Computed values

r2SCAN meta-GGA predicts that ZrSiC2 (P3m1) has a lattice constant a of 3.379 Å and a lattice constant c of 5.404 Å.
optB86b-vdW predicts that the (0 1 0) face of orthorhombic SrSiO₃ (strontium metasilicate) (Pna2₁) (5.6 Å thick film) (remark: doubtful: it includes the strain energy of another functional's geometry) has a surface energy of 0.68 J/m².
SevenNet-0+D3(BJ) (machine-learned potential) gives the Co_Zn defect in chalcopyrite zinc germanium phosphide (site fraction 1/8) a substitution energy of 0.21 eV.
HSE06 hybrid DFT predicts that the (001) surface of In2S2Se (C2/c) (8.9 Å film) has an electron affinity of 4.44 eV.
PBEsol+U predicts that rhombohedral PdNiF₆ (R3̄) has a net magnetic moment of 0.25 μB per atom. When PdNiF6 (R-3) is measured, the saturation moment per atom is 0.177 μB (LiSbF6 type, 4.2 K, magnetization vs 1/H).
r2SCAN meta-GGA predicts that orthorhombic WMo₄Ge₁₀ (0 0 1) (Fmmm) (11.7 Å thick film) has a mean distance to the nearest neighbour of 2.592 Å, a distance between the film's outermost nuclei of 9.507 Å and a shortest distance between two atoms of 2.546 Å.
PBEsol+DMFT predicts that the Vac_Cr[0] defect in orthorhombic CrZr₂TaC₄ (Cmmm) (supercell of 32 atoms) has a largest lasting moment of a d shell in the paramagnet of 1.947 μB and a largest instantaneous moment of a d shell of 2.576 μB.
DFT-LDA predicts that the O_N defect (next to 3 Al and 3 Y) in monoclinic Y₃Sc₂Al₂N₇ (C2/m) (site fraction 1/21) (remark: doubtful: it includes the strain energy of another functional's geometry) has a substitution energy of -3.28 eV.
r2SCAN meta-GGA gives tetragonal Hf₄TiC₅ (I4/m) a density of states within about 0.4 eV of the Fermi level of 0.123 states/eV per atom.
PBEsol+DMFT gives D03-ordered triiron aluminide a largest lasting moment of a d shell in the paramagnet of 2.209 μB and a largest instantaneous moment of a d shell of 2.537 μB.
DFT (PBEsol) gives the (110) surface of Ru3GeSi2 (P4/mmm) (6.2 Å film) a surface energy of 1.84 J/m².
MACE-MPA-0 (machine-learned potential) gives orthorhombic MgCd₃S₃Se (Pmmm) a volume of 20.9 Å³ per atom.
DFT-LDA gives a thin film exposing the (101̄0) face of RbVBr₃ (around 13 Å in thickness) a largest spin moment on one atom of 2.756 μB.
HSE06 hybrid DFT gives tetragonal Mg₃TaPd₄ (1 1 0) (P4/mmm) (10.3 Å thick film) a work function of 4.03 eV.
DFT (PBEsol) predicts that the Li_Co defect in hexagonal Co₃Si (P6₃/mmc) (site fraction 1/18) has a density of states within about 0.4 eV of the Fermi level of 1.325 states/eV per atom.
r2SCAN meta-GGA predicts that the (010) surface of FePt3Ni4 (Immm) (3.7 Å film) has a density of states within about 0.2 eV of the Fermi level of 1.006 states/eV per atom, a spin polarisation near the Fermi level of -67.38 % and a largest spin moment on one atom of 3.484 μB.
r2SCAN+rVV10 predicts that tetragonal SrInAlTe₄ (P4/nbm) has a computed band gap of 1.12 eV.
WC predicts that the Mo_Ta defect in cubic Ba₂TiTaO₆ (Fm3̄m) (site fraction 1/4) (remark: doubtful: it includes the strain energy of another functional's geometry) has a substitution energy of 2.73 eV.
HISS gives triclinic Ti₂Cu₂Al₁₁Ga (P1) (small pair separation) a density of states within about 0.4 eV of the Fermi level of 0.226 states/eV per atom.
PET-MAD-S 1.6 (machine-learned potential) predicts that the Se_Sb defect (site 2 of 3) in rhombohedral In₄Ga₃Sb₇ (R3) (site fraction 1/14) has a substitution energy of -0.32 eV.
r2SCAN meta-GGA predicts that the Vac_Be[0] defect in hexagonal Be₂Hf (P6/mmm) (Hf-rich limit, 36-atom supercell) has a formation energy of 1.53 eV.
DFT-LDA predicts that tetragonal BaNiRuGe₂ (I4̄m2) (remark: doubtful: it includes the strain energy of another functional's geometry) has a formation energy of -0.46 eV per atom.
rev-vdW-DF2 predicts that GeSb2Te4 (Pbam) has a computed gap between filled and empty levels of 0.000 eV.
r2SCAN+D4 gives the Vac_C[0] defect (site 1 of 3) in a sheet of CuB₂C₈N₈ (copper(II) tetracyanoborate) (supercell of 19 atoms) a net spin moment of the cell of 3 μB and a largest spin moment on one atom of 1.183 μB.
mBEEF predicts that tetragonal VGeO₄ (1 1 0) (I4₁md) (6.6 Å thick film) has a net magnetic moment of 0.17 μB per atom.
DFT-LDA gives a (001) film of SrPd4Bi2 (about 11 Å thick (on the ordered crystal's own axes)) a density of states within about 0.2 eV of the Fermi level of 0.649 states/eV per atom.
HSE06 hybrid DFT predicts that tetragonal HfTiGe (0 0 1) (I4/mmm) (14.7 Å thick film) (remark: doubtful: it includes the strain energy of another functional's geometry) has a surface energy of 1.87 J/m².
WC gives the Vac_Li[0] defect (site 5 of 5) in monoclinic Li₈TeSe₃O₁₆ (P2) (supercell of 28 atoms) a net spin moment of the cell of 1 μB.
r2SCAN+D3(BJ)-ATM predicts that tetragonal YInV₂O₈ (1 0 0) (I4̄m2) (7.0 Å thick film) has a computed smallest direct gap of 3.124 eV.
HSE06 hybrid DFT predicts that hexagonal Sr₃Cu₂AgZn₃ (P6̄2c) has a computed band gap of 0.00 eV.
DFT-LDA gives the Cd_In defect in cubic LaAgInGa (F4̄3m) (Cd doping level: 6.25%) a computed gap between filled and empty levels of 0.000 eV.
r2SCAN meta-GGA gives the (010) surface of Co2Pd2Ni3 (Imm2) (8.8 Å film) a density of states within about 0.2 eV of the Fermi level of 0.901 states/eV per atom, a spin polarisation near the Fermi level of -70.28 % and a largest spin moment on one atom of 2.191 μB.